Calculated properties

crystal; system; method; remark; reaction energy between isolated reactants and isolated products [eV]
a-SiO2 (4.1 OH/nm²); "reaction [C4H9O3P]H* + HfCl4 → [C4H9O3P]HfCl3* + HCl at a full inhibitor layer of butylphosphonic acid (bound by BuPO3H2 + OH* → PC4H10O3* + H2O; 3.4 per nm²), 1.45 nm² cell"; HSE06-D3(BJ)//r2SCAN+rVV10; "not checked against measurements; a chelated product may be lower; one patch of a glass that a learned potential made; the separated products may be too high; the slab has a lower form"; -0.89